BEEF-vdW predicts that RbCs5As2 (P3m1) has a volume per atom of 52.9 Å³ per atom.
r²SCAN predicts that Cu2BiSbS2F4 (Amm2, orthorhombic) has a volume per atom of 17.2 Å³ per atom.
r²SCAN gives Zn4AlGaO7 (P63/mmc) (+1.5% biaxial strain in the (0001) plane) a volume per atom of 11.2 Å³ per atom.
SOGGA predicts that CoAuAl (F-43m, cubic) (remark: not the ground state) has a volume per atom of 16.5 Å³ per atom.
r²SCAN predicts that Zr3AlN (Cmcm, orthorhombic) ((010) plane strained biaxially by +1.6%) has a volume per atom of 17.8 Å³ per atom.
r²SCAN gives La2Pt3Hg3 (Amm2) (-1.6% biaxial strain in the (001) plane) a volume per atom of 22.9 Å³ per atom.
r²SCAN gives La4PSbAs2 (Cmmm, orthorhombic) ((001) plane strained biaxially by -2.25%) a volume per atom of 29.7 Å³ per atom.
GGA-PBEsol predicts that SnGeCSi5 (P222) (-1.5% uniaxial strain along [001]) has a volume per atom of 18.8 Å³ per atom.
GGA-PBEsol gives In2Ga3Al3As8 (P3m1, trigonal) (P3m1 atomic arrangement with 20% mixed pairs) a volume per atom of 24.1 Å³ per atom.
SevenNet-0 (machine-learned potential) predicts that Co21NiPt2 (Immm, orthorhombic) (at 6 gigapascals) has a volume per atom of 11.0 Å³ per atom.
rVV10 gives Sn3Te4 (R-3m, rhombohedral) ((0001) plane strained biaxially by +1.5%) a volume per atom of 34.5 Å³ per atom.
GGA-PBEsol predicts that Ti3Pd4 (I4/mmm, tetragonal) has a volume per atom of 15.2 Å³ per atom.
HSE predicts that LuTi2Ir2 (I4/mmm, tetragonal) has a volume per atom of 18.8 Å³ per atom.
SCAN+rVV10 gives AuCuFe2O4 (P-6m2, hexagonal) ((0001) plane strained biaxially by -2.4%) a volume per atom of 11.2 Å³ per atom.
GGA-PBEsol predicts that FeRu3 (I4/mmm, tetragonal) has a volume per atom of 12.7 Å³ per atom.
GGA-PBEsol predicts that Al3SbAs2 (P-3m1, trigonal) has a volume per atom of 19.8 Å³ per atom.